Calculated properties

A Zn atom (bonded to 4 O; 2.52 Å from the defect) at interstitial H (charge +1; as a hydroxyl; nearest metals Zn at 2.5 Å, In at 2.6 Å, In at 2.6 Å, In at 2.7 Å and Ga at 2.9 Å) in low-density amorphous InGaZnO4 (5.53 g/cm³) was studied in HSE06 on r2SCAN geometries (remark: such values missed their lab check; a learned potential made the glass), where its C_Q(⁶⁷Zn) equals -9.5 MHz.